Calculated properties

Compound & Space group & System & Theory & Remark & Result \\
\hline
NbMoSi & P-62m & Mn substituting for Mo, 16.7% Mn & HSE06 & - & mean density of states in a window of roughly ±0.4 eV centred on E$_F$ 0.247 states/eV per atom \\
MnN$_3$Sr$_3$ & P6$_3$/m & S replacing N ($\mathrm{S_{N}}$), 1 in every 12 substituted & PBEsol & - & mean density of states in a window of roughly ±0.4 eV centred on E$_F$ 0.500 states/eV per atom; spin polarisation near the Fermi level 43.20 %; total magnetic moment per cell 5.129 Bohr magnetons; maximum atom-resolved spin moment 1.243 Bohr magnetons \\
Ag$_2$AlBa & P6$_3$/mmc & - & r2SCAN & - & lattice parameter a 4.612 Å; unit cell dimension c 11.68 Å; crystallographic density D$_x$ 5.867 g/cc; mean nearest-neighbour distance 2.879 Å; minimum nearest-neighbour distance 2.706 Å \\
IrSe$_4$Sn & C2/m & Cl replacing Se ($\mathrm{Cl_{Se}}$) (next to 1 Ir and 2 Sn), 1 in every 24 substituted & optB88-vdW & doubtful: it includes the strain energy of another functional's geometry & substitutional energy -1.39 eV \\
AuBiInNi$_3$ (11$\bar{2}$0) surface & P3m1 & 4.4 Å thick & PBEsol & - & surface energy γ 0.89 J/m² \\
Hf$_6$In$_2$Pt & P$\bar{6}$2m & - & OFR2 & - & mean density of states in a window of roughly ±0.4 eV centred on E$_F$ 0.916 states/eV per atom \\
CuFePt$_6$ & P4/mmm & - & r2SCAN+rVV10 & - & mean density of states in a window of roughly ±0.4 eV centred on E$_F$ 0.756 states/eV per atom; spin polarisation near the Fermi level -5.20 %; maximum atom-resolved spin moment 3.559 Bohr magnetons \\
AgFPbSe (100) surface & P4/nmm & 6.1 Å thick & HSE06 & - & electron affinity χ 3.54 eV \\